Simulation summary

r2SCANh gives TaTi₈Si₁₅O₄₇N (P1) a volume of 12 Å³/atom. a learned potential, on a structure that the potential relaxed and DFT didn't gives InZn₂Pd₂ (P4/mbm) a volume by a learned potential, on a structure that it relaxed and DFT didn't of 15.89 Å³ per atom, a formation energy by a learned potential, on a structure that it relaxed and DFT didn't of -0.479 eV per atom and an energy above rivals by a learned potential, on a structure that it relaxed and DFT didn't of 84 meV per atom. r2SCAN+U gives Co₆CdCaF₁₆ (I422) a density of 4.97 g/cm³ and an energy above competing phases of 48 meV/atom. HSE06, as a correction to r2SCAN+rVV10 predicts that the (110) surface of Cs4AuI3 (P4/mmm) (against: Si) has an ionisation energy by HSE06 of 4.87 eV and an electron affinity by HSE06 of 1.60 eV.